Calculated properties

compound; case; method; remark; binding energy of the Co 2p3/2 photoemission line (zero at the Fermi level, calibrated using one measured line) [eV]
clean Co(0001) surface; "surface Co atom (bonded to 9 Co, and to Zn of the adsorbate; level with the adsorbate-free surface's top heavy atom; one of 3 alike) beside the adsorbed product of the step ZnEt2 → ZnEt* + Et*, surface coverage 1.19 nm⁻²"; r²SCAN ΔSCF on r²SCAN+rVV10 geometries; "its lab check passed, but had no case like this; its calibration, in a metal, may not carry over; the product may have lower forms; about the mean of a spin-split line"; 778.38